Computed values

According to r2SCAN meta-GGA, Ba3Mg5Ge4 in P-43m (remark: doubtful: the cell and its end members may not have kept one structure) has a formation energy referenced to the Fm-3m phases of Mg2Ge and Ba2Ge of 133.6 meV atom⁻¹.

At the SOGGA level, Ba3MgGe2 in Pn-3m (remark: doubtful: it includes the strain energy of another functional's geometry) shows a formation energy referenced to the Fm-3m phases of Mg2Ge and Ba2Ge of 128.8 meV atom⁻¹.